When Mg2HfZrN4 (P2/m) (at 300 K) is calculated with DFT-r2SCAN, the lattice thermal conductivity κL is 12 W/m-K, the isotopically pure lattice thermal conductivity is 13 W/m-K, the polycrystalline lattice thermal conductivity (100 nm grain size) is 7.5 W/m-K, the thermal diffusivity due to phonons is 4.4 mm²/s, the constant-volume heat capacity is 2.79 MJ/(m³ K) and the heat-capacity-weighted anharmonic linewidth (% of frequency) is 2.0.